Relaxed structures from a DFT study of the reaction SiH3N(CH3)2* → N(CH3)2* + SiH3* on Si-terminated tetragonal WSi2(112) precovered with 9.6 CO per nm²

They can include metastable forms and reference structures, such as a clean host or a free molecule. Learned potentials proposed many of the starting structures, and made any amorphous part.

A slab (C12O12Si60W24), relaxed in rev-vdW-DF2 with the first 48 atoms held:
108
Lattice="12.8777 0 0 -3.2607 9.6582 0 0 0 27.5" pbc="T T F"
Si 3.079 3.092 6
Si 9.518 3.092 6
Si -0.154 6.311 6
Si 6.285 6.311 6
Si 3.051 9.531 6
Si 9.49 9.531 6
Si 5.51 2.3 6.67
Si 11.949 2.3 6.67
Si 2.276 5.519 6.67
Si 8.715 5.519 6.67
Si -0.957 8.739 6.67
Si 5.482 8.739 6.67
W 1.479 1.485 7.322
W 7.918 1.485 7.322
W 4.685 4.705 7.322
W 11.124 4.705 7.322
W 1.451 7.924 7.322
W 7.89 7.924 7.322
Si 3.887 0.671 7.973
Si 10.326 0.671 7.973
Si 0.654 3.89 7.973
Si 7.093 3.89 7.973
Si 3.86 7.109 7.973
Si 10.299 7.109 7.973
Si 3.085 3.098 8.643
Si 9.524 3.098 8.643
Si -0.148 6.317 8.643
Si 6.29 6.317 8.643
Si 3.057 9.537 8.643
Si 9.496 9.537 8.643
W 5.493 2.283 9.294
W 11.932 2.283 9.294
W 2.26 5.503 9.294
W 8.699 5.503 9.294
W -0.973 8.722 9.294
W 5.465 8.722 9.294
Si 1.462 1.468 9.946
Si 7.901 1.468 9.946
Si 4.668 4.688 9.946
Si 11.107 4.688 9.946
Si 1.435 7.907 9.946
Si 7.874 7.907 9.946
Si 3.893 0.676 10.616
Si 10.332 0.676 10.616
Si 0.66 3.896 10.616
Si 7.099 3.896 10.616
Si 3.866 7.115 10.616
Si 10.304 7.115 10.616
W 3.08 3.101 11.334
W 9.512 3.07 11.316
W 6.263 6.298 11.251
W 3.042 9.521 11.32
W 9.48 9.564 11.281
W -0.129 6.287 11.358
Si -0.899 8.641 11.845
Si 5.487 2.284 11.923
Si 2.285 5.52 11.916
Si 8.667 5.486 11.928
Si 5.433 8.734 11.888
Si 11.913 2.269 11.995
Si 7.931 7.931 12.492
Si 1.403 1.643 12.569
Si 11.097 4.673 12.626
Si 7.863 1.434 12.692
Si 4.757 4.754 12.734
Si 1.452 7.952 12.67
W 10.24 7.127 13.134
W 3.935 0.712 13.283
W 10.342 0.699 13.344
W 7.089 3.831 13.298
W 3.898 7.105 13.284
W 0.709 3.975 13.373
Si 3.073 3.141 13.882
Si 9.375 3.078 13.851
Si -1.795 9.393 13.881
Si 3.052 9.357 13.962
Si -0.575 6.188 14.091
Si 6.212 7.994 14.203
Si 8.143 6.086 14.318
Si 5.597 2.268 14.599
Si 2.184 5.817 14.609
Si 12.043 2.104 14.735
Si 8.854 8.911 14.757
C 4.66 6.524 15.039
C 10.351 4.022 15.117
C 9.574 0.898 15.181
C 3.535 0.531 15.267
C 0.875 3.601 15.345
C 7.119 4.026 15.308
C 0.713 6.86 15.381
C 4.262 3.26 15.515
C 6.383 0.88 15.64
Si 10.14 5.859 15.652
O 11.241 3.272 15.775
C 7.327 8.02 15.844
C -0.141 0.731 15.978
O 5.091 6.135 16.062
O 9.22 1.027 16.282
O 3.34 0.53 16.41
O 0.545 7.494 16.385
O 1.07 3.473 16.493
O 7.179 4.027 16.475
C 2.651 5.503 16.539
O 4.016 3.605 16.635
O 6.51 0.488 16.755
O 7.212 7.84 17.012
O 0.349 0.751 17.067
O 2.542 5.885 17.607
